Within optB88-vdW//r²SCAN+rVV10, the reaction [C2H3O2]* + Ta(NMe2)5 → NMe2* + [C2H3O2]Ta(NMe2)4 (Ta(NMe2)5 = pentakis(dimethylamido)tantalum) at a full inhibitor layer of acetic acid (bound by AcOH + OH* → C2H3O2* + H2O; 3.4 per nm²), less one molecule per cell, on a-SiO<sub>2</sub> (4.1 OH/nm²) (1.45 nm² cell) (remark: not checked against measurements; an unconfirmed saddle; one patch of a glass that a learned potential made; the slab has a lower form) is found to have an apparent activation energy relative to the separated reactants of 0.26 eV and an E<sub>a</sub> from the adsorbed state of 1.39 eV. Within ωB97M-V//r²SCAN+rVV10, the reaction O-H* + AlMe2(OiPr) → O-AlMe(OiPr)* + CH4 (AlMe2(OiPr) = isopropoxodimethylaluminium) at a full inhibitor layer of bis(dimethylamino)dimethylsilane (bound by SiMe2(NMe2)2 + H* → SiC4H12N* + C2H7N; 1.8 per nm²) on a-Al<sub>2</sub>O<sub>3</sub> (7.2 OH/nm²) (1.11 nm² cell) (remark: not checked against measurements; one patch of a glass that a learned potential made; the slab has a lower form) is found to have an apparent activation energy relative to the separated reactants of -0.95 eV, an E<sub>a</sub> from the adsorbed state of 1.02 eV, a change in transition-state energy due to the inhibitor (inhibited − uninhibited, most favorable site on each) of 0.78 eV, a reaction energy from the separated reactants to the adsorbed products of -3.00 eV and an overall energy change of reaction from isolated reactants to isolated products of -2.64 eV. The reaction MoO2Cl2 → MoOCl2* + O* at a full inhibitor layer of acetic acid (bound by AcOH → C2H3O2* + ½ H2; 7.4 per nm²) on pristine W(110) (1.48 nm² cell) was studied in optB88-vdW//r²SCAN+rVV10 (remark: not checked against measurements; from a constrained structure, not a true saddle; the inhibitors move aside, over an unknown barrier; the top may be a constrained point on the way into the layer), where its apparent activation energy relative to the separated reactants equals 1.60 eV and its change in transition-state energy due to the inhibitor (inhibited − uninhibited, most favorable site on each) equals 5.89 eV. The reaction [C11H19O2]* + RuO4 → [C11H19O2]O2RuO2* at a full inhibitor layer of 2,2,6,6-tetramethyl-3,5-heptanedione (enol) (bound by Hthd + NH2* → C11H19O2* + NH3; 1.7 per nm²) on a-Si<sub>3</sub>N<sub>4</sub> with 4.3 NH<sub>2</sub>/nm² and 4.3 NH/nm² (1.16 nm² cell) was studied in r²SCAN+rVV10 (remark: not checked against measurements; its edge-sharing tetrahedra may be unusually reactive; one patch of a glass that a learned potential made; the slab has a lower form), where its apparent activation energy relative to the separated reactants equals 0.46 eV and its reaction energy from the separated reactants to the adsorbed products equals -0.77 eV. The reaction MoCl5 → MoCl4* + Cl* at a full inhibitor layer of butanal (bound by butanal → C4H7O* + ½ H2; 3.8 per nm²), less one molecule per cell, on pristine Ru(0001) (1.57 nm² cell) was studied in rev-vdW-DF2//r²SCAN+rVV10 (remark: not checked against measurements; from a constrained structure, not a true saddle; the inhibitors move aside, over an unknown barrier), where its apparent activation energy relative to the separated reactants equals -3.45 eV, its E<sub>a</sub> from the adsorbed state equals 0.18 eV and its change in transition-state energy due to the inhibitor (inhibited − uninhibited, most favorable site on each) equals 1.63 eV.